DFT results

We ran PBEsol ΔSCF on r2SCAN+rVV10 geometries on a C atom (in a molecule with no bond to the surface; bonded to 2 H, N and C; one of 4 alike) of intact adsorbed Hf(NEtMe)4 on amorphous SiO2 with 4.1 Si-CH3 groups/nm² (surface coverage 0.69 nm⁻²) (remark: not checked against measurements; one small patch, and a learned potential made the glass) and found that its C 1s core-level shift with respect to C bound to 2 H, N and C in gaseous TEMAH is -0.75 eV.
We ran LAK on r2SCAN geometries on an O atom (bonded to 2 Ga and 1 Zn; 3.95 Å from the defect) at an O vacancy holding one H (charge -1; as H on metal; the missing O was bonded to 2 Ga and 1 Zn; nearest metals Ga at 1.4 Å, Zn at 1.5 Å, Ga at 2.1 Å, Zn at 3.1 Å and Ga at 3.3 Å) in a-Ga-Zn-O (cation ratio Ga:Zn = 2:1) (remark: such values missed their lab check; a learned potential made the glass; metals trap two of the electrons, and in HSE06 such forms are almost never as stable as charge +1) and found that its ¹⁷O quadrupolar coupling constant C_Q is 5.61 MHz.
We ran r2SCAN-D4/SMD//B3LYP-D4 with no outer waters on the aqueous conversion of [Mn(H2O)6]²⁺ (octahedral, sextet) to [Mn(H2O)5]²⁺ (trigonal bipyramidal, sextet) (balanced by liquid water) (remark: not checked against measurements) and found that its standard ΔG at 25 °C is 19.7 kJ mol⁻¹.
We ran DD-r2SCAN on a carbon atom occupying an oxygen lattice site (CO) in β-gallium oxide (C2/m) (O site type: 3 × Ga at mean 1.91 Å, spin polarization 0 μB at q = +4 and 1 μB at q = +3, metastable minimum used for q = +4) (remark: it has rearranged away from the named sites; one charge is never the lowest (negative U); an unsure charge correction) and found that its mass-weighted lattice relaxation ΔQ between the +4 and +3 charge states is 3.02 amu^½ Å and its peak atomic displacement for the +4/+3 charge-state pair is 0.20 Å.
We ran B3LYP-D4/C-PCM with no outer waters on the [La(HO2)(OH)(H2O)6]⁺ cation in water (distorted capped square antiprismatic, singlet, ligand bound by 1 O and 1 OH, protonated at coordinated O; ligand, in any protonation state: peroxide) and found that its harmonic frequency of the highest-energy normal mode is 3841 cm⁻¹.
When a single N-for-O substitution in a low-density model of amorphous InGaZnO4 at 5.24 g/cm³ is calculated with r2SCAN (remark: a learned potential made the glass; not checked against measurements, and a related check on crystals missed; a single hole may be bound too weakly), the σ of ε(+1/0) over sites is 0.34 eV, the σ of ε(0/-1) over sites is 0.30 eV, the intersite standard deviation of the height of the (+1/0) level above the top of the valence band is 0.34 eV and the intersite standard deviation of the height of the (0/-1) level above the top of the valence band is 0.31 eV.
When the removal of one surface atom as SiCl2(g) on Si(100)-(2×1), with one OH and one H on each dimer, and every OH on the same side of the row, after replacing 3.4 OH per nm² by Cl (1.18 nm² cell) is calculated with HSE06//r2SCAN+rVV10 (remark: not checked against measurements; an upper bound), the minimum removal energy over the sites sampled, any ligands coming from the surface is 5.36 eV.
When In-doped Si3Ge (P-4m2, 1.5×10²¹ cm⁻³, 12.5% of Ge sites substituted) (ordered alloy, periodically repeated neutral dopants, lattice constants fixed at the undoped r2SCAN values, no SOC) is calculated with HSE06 on r2SCAN geometries (remark: not checked against measurements), the depth of EF below the valence-band edge for rigid undoped-host bands with the same hole count is 0.423 eV and the Fermi-level DOS of the undoped crystal in the rigid-band approximation (RBA) at the same hole density p is 5.9e+21 per eV per cm³.
We ran harmonic transition-state theory on r2SCAN+rVV10//rev-vdW-DF2 on the reaction NH3* + F* → NH2* + HF* on Si-terminated tetragonal MoSi2(112) (remark: the same calculation in rev-vdW-DF2 missed its lab check on barriers) and found that its 200 °C forward rate constant per site at unit coverages, log10(k/s⁻¹) is -0.9, its 300 °C forward rate constant per site at unit coverages, log10(k/s⁻¹) is 1.7 and its 400 °C forward rate constant per site at unit coverages, log10(k/s⁻¹) is 3.2.
When the aqueous cleavage of the Si-Si bond of Si(OH)3-SiH2BH3⁻ (a cluster model of boron-doped silicon) by HF (3 additional explicit water molecules, 1 M etchant, associative mechanism) is calculated with DLPNO-CCSD(T)/CBS//B3LYP-D4 plus ωB97M-V/SMD solvation (remark: this method missed its lab check; the change with temperature is unreliable), the log10(k_Eyring/s⁻¹) per bond at 80 °C with 1 mol/L etchant is -15.5.
We ran HSE06 on r2SCAN geometries on an O atom (bonded to 2 In and 1 Ga; 2.70 Å from the defect) at an O vacancy (charge +2; the missing O was bonded to 2 In and 1 Ga; nearest metals In at 2.4 Å, In at 2.5 Å, Ga at 3.0 Å, In at 3.2 Å and Ga at 3.4 Å) in a-In-Ga-O (cation ratio In:Ga = 3:1) (remark: such values missed their lab check; a learned potential made the glass) and found that its ¹⁷O quadrupolar coupling constant C_Q is 6.01 MHz.
We ran CCSD(T)//ωB97X-D3(BJ) on the SnClI2 + I⁻ channel of DEA to gaseous SnClI3 (remark: not checked against measurements) and found that its thermochemical onset at 0 K is -0.64 eV.